Simulation summary

VRu$_3$Si$_2$(021) [Cmcm] by r2SCAN meta-GGA => surface energy σ 1.88 J/m²
Zr$_8$CoNi$_5$Pd$_3$Pb$_8$(10$\bar{1}$1) [R3m] by DFT (PBEsol) => surface energy σ 1.58 J/m²
Fe$_5$Pt$_3$(101) [I4/mmm] by r2SCAN meta-GGA => surface energy σ 1.90 J/m²
CsK$_2$P(110) [Fm$\bar{3}$m] by r2SCAN meta-GGA => surface energy σ 0.32 J/m²
C$_{18}$H$_{16}$N$_4$S$_2$(100) [P2$_1$/c] by r²SCAN+rVV10 => surface energy σ 0.10 J/m²
MoCrRu$_4$ZnAl(102) [P4/mmm] by DFT (PBEsol) => surface energy σ 2.93 J/m²
BaCoZnAs$_2$(105) [I$\bar{4}$m2] by DFT (PBEsol) => surface energy σ 0.68 J/m²
Ge2TcO6 [Pnnm], (11-1) surface by r2SCAN meta-GGA => surface energy σ 1.48 J/m²
Ti$_4$GeN$_2$(130) [Cmcm] by r2SCAN meta-GGA => surface energy σ 1.57 J/m²
NbN (niobium mononitride) [P$\bar{6}$2m], (11$\bar{2}$0) slab by DFT (PBEsol) => surface energy σ 2.90 J/m²
Pb$_2$PoS(10$\bar{1}$1) [R$\bar{3}$m] by r²SCAN+rVV10 => surface energy σ 0.42 J/m²
WFe$_3$P$_2$(111) [Pmn2$_1$] by r2SCAN meta-GGA => surface energy σ 1.89 J/m²
Zn$_3$Fe$_2$GeS$_8$(110) [Pc] by r2SCAN meta-GGA => surface energy σ 0.51 J/m²
L10 PtHg(101) by r2SCAN meta-GGA => surface energy σ 0.88 J/m²
Na$_3$SbTeSe$_3$(10$\bar{1}$1) [R3m] by r²SCAN+rVV10 => surface energy σ 0.34 J/m²
Pt$_2$ThO$_4$(211) [I4$_1$/a] by r2SCAN meta-GGA (remark: may be polar) => surface energy σ 1.29 J/m²